Computed values

## rhombohedral Mg₉Si₅ (magnesium silicide) (space group R-3, No. 148)
HSE06 results
calculated direct gap Eg^dir: 0.66 eV
calculated energy gap including spin-orbit interaction: 0.42 eV

## rhombohedral Bi₂SnSe₄ (bismuth tin selenide) (space group R-3m, No. 166)
GW (G0W0 from r2SCAN) results
calculated direct gap Eg^dir: 0.78 eV
Z(VBM): 0.76
Z_CBM: 0.78
calculated energy gap including spin-orbit interaction: 0.29 eV
calculated minimum direct band gap with spin-orbit coupling: 0.29 eV

## monoclinic PdAsO₄ (space group Cm, No. 8)
HSE06 results
calculated direct gap Eg^dir: 1.37 eV

## rhombohedral C₈H₁₂FeK₂N₁₂ (space group R-3, No. 148)
HSE06 results
calculated direct gap Eg^dir: 5.74 eV
calculated energy gap including spin-orbit interaction: 5.72 eV

## cubic Mg-Ti-Rh-Al compound MgTiRhAl (space group F-43m, No. 216)
HSE06 results
calculated direct gap Eg^dir: 1.84 eV
calculated energy gap including spin-orbit interaction: 1.09 eV

## triclinic C₁₁H₁₂N₄O (space group P-1, No. 2)
r2SCAN+rVV10 results
calculated direct gap Eg^dir: 3.41 eV

## Ca6PdO8 (space group Fm-3m)
HSE06 results
calculated direct gap Eg^dir: 3.27 eV
calculated energy gap including spin-orbit interaction: 3.22 eV

## orthorhombic PbErCuSe₃ (lead erbium copper selenide) (space group Pnma, No. 62)
HSE06 results
remark: 4f levels left out
calculated direct gap Eg^dir: 2.15 eV

## tetragonal BaFe₄Sb₂O₁₂ (space group I4/m, No. 87)
HSE06 results
calculated direct gap Eg^dir: 3.57 eV
calculated energy gap including spin-orbit interaction: 3.57 eV

## monoclinic CsCu₃Zn₂V₂O₁₀Cl (space group C2, No. 5)
HSE06 results
calculated direct gap Eg^dir: 3.37 eV

## tetragonal Cs₂CeSe₂I₂ (space group I4/mmm, No. 139)
HSE06 results
calculated direct gap Eg^dir: 0.94 eV
calculated energy gap including spin-orbit interaction: 0.75 eV
calculated minimum direct band gap with spin-orbit coupling: 0.75 eV

## Ta3Se2 (space group Aem2)
HSE06 results
calculated direct gap Eg^dir: 0.24 eV
calculated energy gap including spin-orbit interaction: 0.00 eV

## monoclinic K₂Pd(NO₃)₄ (space group P2₁/c, No. 14)
r2SCAN results
calculated direct gap Eg^dir: 2.36 eV

## monoclinic CeMn₂I₈ (cerium manganese iodide) (space group C2/m, No. 12)
HSE06 results
calculated direct gap Eg^dir: 1.62 eV
calculated energy gap including spin-orbit interaction: 1.46 eV

## CsFe2PuCl8 (space group C2)
HSE06 results
calculated direct gap Eg^dir: 2.97 eV

## tetragonal Cs₄U(SCN)₈ (space group P4/n, No. 85)
r2SCAN+rVV10 results
calculated direct gap Eg^dir: 1.02 eV
calculated energy gap including spin-orbit interaction: 0.86 eV